At the r²SCAN-D4//ωB97X-D3(BJ) level, gaseous MoH2Cl (name: chlorodihydridomolybdenum) (remark: not checked against measurements) shows a vertical ionization potential of 8.91 eV, an adiabatic ionization energy (AIE) including structural rearrangement of the cation of 8.21 eV, a vertical electron affinity of 1.19 eV, an EA_ad of 1.88 eV and a vertical detachment energy of the anion of 2.65 eV. At the CCSD(T)//ωB97X-D3(BJ) level, gaseous SnF2Cl2 (name: dichlorodifluorotin) (remark: not checked against measurements) shows a vertical ionization potential of 12.79 eV, an adiabatic ionization energy of 12.06 eV, a vertical electron affinity of 1.25 eV, an EA_ad of 2.44 eV and a vertical detachment energy of the anion of 3.80 eV. According to r²SCAN-D4//ωB97X-D3(BJ), gaseous HfCl2I (name: dichloroiodohafnium) (remark: not checked against measurements) has a vertical ionization potential of 7.85 eV, an adiabatic ionization energy of 7.60 eV and an EA_ad of 1.13 eV. At the PBE0-D3(BJ)//ωB97X-D3(BJ) level, gaseous InS (name: indium monosulfide) (remark: not checked against measurements) shows a vertical ionization potential of 8.71 eV, an adiabatic ionization energy of 8.35 eV, a vertical electron affinity of 2.56 eV, an EA_ad of 2.57 eV and a vertical detachment energy of the anion of 2.58 eV. According to B2GP-PLYP-D3(BJ)//ωB97X-D3(BJ), gaseous InMe2F (name: fluorodimethylindium) (remark: not checked against measurements) has a vertical ionization potential of 9.93 eV, an adiabatic ionization energy of 9.04 eV, an EA_ad of 0.61 eV and a vertical detachment energy of the anion of 1.48 eV. According to B2GP-PLYP-D3(BJ)//ωB97X-D3(BJ), gaseous SiFClBr (name: bromochlorofluorosilyl radical) (remark: not checked against measurements) has a vertical ionization potential of 9.29 eV, a vertical electron affinity of 1.83 eV, an EA_ad of 2.82 eV and a vertical detachment energy of the anion of 3.64 eV. At the r²SCAN-D4//ωB97X-D3(BJ) level, gaseous IrMe(CO)4 (name: tetracarbonyl(methyl)iridium) (remark: not checked against measurements) shows a vertical ionization potential of 8.91 eV, an adiabatic ionization energy of 8.10 eV, an EA_ad of 0.80 eV and a vertical detachment energy of the anion of 1.90 eV. At the B2GP-PLYP-D3(BJ)//ωB97X-D3(BJ) level, gaseous AlMe3(NH3) (name: amminetrimethylaluminium) (remark: not checked against measurements) shows a vertical ionization potential of 8.94 eV and an adiabatic ionization energy of 7.94 eV.